{"compound": "Ni₂FeTi₃(PO₄)₆", "space_group": "#146", "method": "r2SCAN+U", "remark": "the magnetic order is undecided", "net magnetic moment μ [μB per atom]": 0.00}
{"compound": "Ba4SiBr4", "space_group": "C2/m", "method": "G0W0@r2SCAN (with r2SCAN's spin-orbit coupling added)", "theoretical G0W0+SOC direct band gap [eV]": 1.48, "theoretical difference between the direct and fundamental band gaps (G0W0+SOC) [eV]": 0.04}